DFT results

According to r²SCAN on r²SCAN+rVV10 geometries, a surface N atom (bonded to 2 Si, and to Al of the adsorbate; 0.4 Å below the adsorbate-free surface's top heavy atom; one of 3 alike) beside reacted AlMe2Cl (split into Al (on N), 2 × CH3 (on Si) and Cl (on Si)) on bare β-Si3N4 (0001) surface (areal coverage of 0.67 per square nanometer) (remark: the surface is metastable, as it has a lower form; other products may be lower) has a Bader charge on N in the ground state of -2.29 e, a Bader charge on N in the core-hole state, including the charge of the hole of -1.72 e and an initial-state N 1s CLS range over like atoms (max − min) of 0.19 eV.

According to r²SCAN on r²SCAN+rVV10 geometries, an N atom (in C2H8NSi; bonded to 2 C and Si; accepting an H bond from O) of the adsorbed product of the step O-SiH(NMe2)2* → O-SiH2(NMe2)* + MeN=CH2 (earlier: SiH(NMe2)3 binds at O-H and loses NMe2 as HNMe2) on OH-terminated amorphous SiO2 (4.1 OH nm⁻²) (areal coverage of 0.69 per square nanometer) (remark: one small patch, and a learned potential made the glass; the surface is metastable, as it has a lower form; the product may have lower forms) has a Bader charge on N in the ground state of -1.52 e, a Bader charge on N in the core-hole state, including the charge of the hole of -1.33 e and a Bader electrons gained by the adsorbate upon core-hole creation (overestimates the charge transfer) of 0.13.

According to r2SCAN, As replacing Al in wurtzite aluminum nitride (P6_3mc) (in the q = +2 charge state) has a N Bader charge averaged over 4 atoms located 1.8 Å from the center of the defect of -1.98 e, a N Bader charge (one atom, 3.1 Å from the defect center) of -2.39 e, an Al Bader charge averaged over 10 atoms located 3.1 Å from the center of the defect of 2.40 e and an Al Bader charge averaged over 2 atoms located 3.2 Å from the center of the defect of 2.40 e.